{"formula": "MnCaTeO6", "sg": "P312", "xc": "r2SCAN+U and HSE06", "remark": "signs depend on the cell's orientation", "d14 coefficient [pC/N]": -1.1, "d22 coefficient [pC/N]": -1.8}
{"formula": "MgCd3Se4 (magnesium cadmium selenide)", "sg": "P-43m", "xc": "r2SCAN and r2SCAN+rVV10", "largest electro-optic tensor element r_ij [pm/V]": 3.58, "(n³r)_max [pm/V]": 49.4, "maximum electro-optic figure of merit n³r/ε (ε along the field) [pm/V]": 5.60, "refraction index": 2.398}